Simulation summary

GGA-PBEsol run on diffusion of the pair of substitutional Ta and a vacancy on Si sites in bulk C11b MoSi2 (remark: not checked against measurements) finished: migration barrier = 1.24 eV
r²SCAN run on hafnium nitride (HfN) [Fm-3m, No. 225], vacancy-mediated Fe diffusion, substitutional on the Hf site, paired with V_Hf (remark: not checked against measurements; activation energies built on it missed their lab check) finished: migration barrier (in all three dimensions) = 3.19 eV, top of the highest hop in which the guest moves (above the lowest guest-vacancy pair) = 3.19 eV
RPBE on r2SCAN geometries run on niobium boride (NbB2) [P6/mmm, No. 191], vacancy-mediated Zr diffusion, substitutional on the Nb site, paired with V_Nb (remark: not checked against measurements; activation energies built on it missed their lab check) finished: migration barrier (within the (001) plane) = 5.94 eV, upper bound on the migration barrier (in all three dimensions) = 9.03 eV, top of the highest hop in which the guest moves (above the lowest guest-vacancy pair) = 5.94 eV
GGA-PBEsol run on diffusion of the pair of substitutional Ag and a vacancy on Ru sites along the Σ3 (112)[1-10] symmetric tilt grain boundary in CsCl-type RuAl (remark: not checked against measurements) finished: migration barrier (along [1-10]) = 2.57 eV
RPBE run on diffusion of the Mo self-interstitial along the coincidence interface of tetragonal MoSi2(110) with Ta-terminated WC-type TaN(0001), periodic interface cell with 4:9 surface cells, 0.1° between the lattices, TaN strain 2.8% × 2.5% (remark: the same calculation in r2SCAN missed its lab check; an idealized interface; may depend on the cell's width; the defect's lowest form includes an antisite, and might come apart; a path might leave an antisite behind) finished: migration barrier (along [-111]) = 2.41 eV, migration barrier (in the plane, perpendicular to [-111]) = 2.56 eV, migration barrier in the easiest direction minus the bulk's = 1.15 eV, migration barrier in the easiest direction minus the bulk's, plus the segregation energy = -2.19 eV
r²SCAN run on diffusion of the pair of substitutional B and a vacancy on Si sites in bulk fluorite CoSi2 (remark: not checked against measurements) finished: migration barrier = 1.41 eV
optB86b-vdW on r2SCAN geometries run on Ru2Al3 [I4/mmm], Sc migration by the vacancy mechanism, on Ru's site, paired with a vacancy of Ru (remark: not checked against measurements; a structure wasn't relaxed in its final electronic state; an upper bound; activation energies built on it missed their lab check) finished: migration barrier (within the (001) plane) = 2.94 eV, upper bound on the migration barrier (in all three dimensions) = 8.33 eV, top of the highest hop in which the guest moves (above the lowest guest-vacancy pair) = 2.36 eV
r²SCAN run on diffusion of the pair of substitutional Ti and a vacancy on Ni sites along the Σ7 (321)[-111] symmetric tilt grain boundary in CsCl-type NiAl (remark: not checked against measurements) finished: migration barrier (along [-111]) = 2.59 eV, migration barrier (along [1-45]) = 2.99 eV, migration barrier in the easiest direction minus the bulk's = -0.28 eV, migration barrier in the easiest direction minus the bulk's, plus the segregation energy = -1.49 eV
PBEsol on r2SCAN geometries run on Ir [Fm-3m, No. 225], vacancy-mediated Sc diffusion, substitutional on the Ir site, paired with V_Ir (remark: not checked against measurements) finished: migration barrier (in all three dimensions) = 2.65 eV, top of the highest hop in which the guest moves (above the lowest guest-vacancy pair) = 1.15 eV, solute-vacancy binding energy (positive if they attract) = -0.07 eV
r²SCAN run on tantalum nitride (TaN) [P-6m2, No. 187], interstitial Ge (Ge_i) diffusion (remark: not checked against measurements) finished: migration barrier (within the (001) plane) = 3.83 eV, upper bound on the migration barrier (in all three dimensions) = 5.54 eV, solution energy at the highest saddle (against bulk Ge) = 14.02 eV, energy of the true interstitial above the lowest form, where it takes a host atom's site = 2.96 eV, migration barrier as a true interstitial, never resting on a host atom's site = 1.62 eV
r²SCAN run on iridium oxide (IrO2) [P4_2/mnm, No. 136], interstitial Ag (Ag_i) diffusion (remark: not checked against measurements; a structure wasn't relaxed in its final electronic state) finished: migration barrier (along [001]) = 0.05 eV, migration barrier (in all three dimensions) = 2.59 eV, solution energy at the highest saddle (against bulk Ag) = 5.82 eV
r²SCAN run on Ta [Im-3m, No. 229], interstitial Cr (Cr_i) diffusion (remark: not checked against measurements; activation energies built on it missed their lab check) finished: migration barrier (in all three dimensions) = 0.33 eV
optB86b-vdW on r2SCAN geometries run on intermetallic OsAl [Pm-3m, No. 221], vacancy-mediated La diffusion, substitutional on the Al site, paired with V_Al (remark: not checked against measurements; an upper bound; activation energies built on it missed their lab check) finished: migration barrier (in all three dimensions) = 4.45 eV, top of the highest hop in which the guest moves (above the lowest guest-vacancy pair) = 2.40 eV
GGA-PBEsol run on diffusion of the pair of substitutional S and a vacancy on Al sites along the Σ5 (310)[001] symmetric tilt grain boundary in CsCl-type IrAl (remark: not checked against measurements) finished: migration barrier (along [001]) = 1.85 eV
HSE run on rutile SnO2 [P4_2/mnm, No. 136], interstitial Ru (Ru_i) diffusion, path: the lowest for long-range travel, charge +2 (remark: a change of spin could lower the barrier; not checked against measurements) finished: migration barrier = 2.00 eV
RPBE on r2SCAN geometries run on hafnium boride (HfB2) [P6/mmm, No. 191], vacancy-mediated Zr diffusion, substitutional on the Hf site, paired with V_Hf (remark: not checked against measurements; activation energies built on it missed their lab check) finished: migration barrier (within the (001) plane) = 6.35 eV, upper bound on the migration barrier (in all three dimensions) = 8.68 eV, top of the highest hop in which the guest moves (above the lowest guest-vacancy pair) = 6.32 eV
PBEsol on r2SCAN geometries run on niobium carbide (NbC) [Fm-3m, No. 225], interstitial Re (Re_i) diffusion (remark: not checked against measurements; the ideal crystal is unstable in this method) finished: migration barrier (in all three dimensions) = 0.70 eV, solution energy at the highest saddle (against bulk Re) = 10.18 eV
PBEsol on r2SCAN geometries run on titanium aluminum carbide (Ti2AlC) [P6_3/mmc, No. 194], interstitial Na (Na_i) diffusion (remark: not checked against measurements) finished: migration barrier (within the (001) plane) = 0.18 eV, upper bound on the migration barrier (in all three dimensions) = 7.46 eV, solution energy at the highest saddle (against bulk Na) = 3.73 eV
HSE run on cubic Sc2O3, interstitial Cu (Cu_i) diffusion, path: the lowest for long-range travel, charge +2 (remark: not checked against measurements) finished: migration barrier = 0.85 eV
GGA-PBEsol run on bcc Nb, vacancy-assisted diffusion of substitutional Au on Nb sites, path: the lowest for long-range travel (remark: an unconfirmed saddle) finished: migration barrier = 1.00 eV
PBEsol on r2SCAN geometries run on PtAl2 [Fm-3m], Zr migration by the vacancy mechanism, on Al's site, paired with a vacancy of Al (remark: not checked against measurements; activation energies built on it missed their lab check) finished: migration barrier (in all three dimensions) = 0.96 eV, top of the highest hop in which the guest moves (above the lowest guest-vacancy pair) = 0.60 eV
HSE run on cubic BN, interstitial Sb (Sb_i) diffusion, path: the lowest for long-range travel, charge +3 (remark: depends on the cell's size; not checked against measurements) finished: migration barrier = 6.53 eV
r²SCAN run on RuSi [Pm-3m], Zn migration by the vacancy mechanism, on Si's site, paired with a vacancy of Si (remark: not checked against measurements; activation energies built on it missed their lab check) finished: migration barrier (in all three dimensions) = 1.98 eV, top of the highest hop in which the guest moves (above the lowest guest-vacancy pair) = 1.98 eV
r²SCAN run on diffusion of the pair of substitutional Si and a vacancy on Al sites along the coincidence interface of Al3Sc(111) with O-terminated α-quartz SiO2(0001), periodic interface cell with 3:4 surface cells, 30° between the lattices, SiO2 strain 1.7% × 1.7% (remark: this method missed its lab check; an idealized interface; a lower structure may exist) finished: migration barrier (along [10-1]) = 2.18 eV, migration barrier (along [-12-1]) = 2.18 eV, migration barrier in the easiest direction minus the bulk's = 1.01 eV, migration barrier in the easiest direction minus the bulk's, plus the segregation energy = -1.13 eV